Simulation summary

| crystal | symmetry | method | cell volume per atom [Å^3/atom] |
|---|---|---|---|
| cubic As1 Mo6 Si1 | #200 | GGA-PBE | 15 |
| TiNbN2 | P4/mmm | GGA-PBE | 10 |